Calculated properties

Crystal, Space group, Functional, Volumetric mass density [g cm⁻³], ⟨dNN⟩ [Å], Unit-cell parameter a [Å], Length of lattice vector c [Å], Average distance from the La site to the atoms in its nearest-neighbour shell [Å], measured
hexagonal La, P6_3/m, DFT (PBEsol), 6.692, 3.641, 7.330, 5.926, 3.641, "La (hexagonal close-packed, P63/mmc): density = 6.17 g/cm³ (293 K)"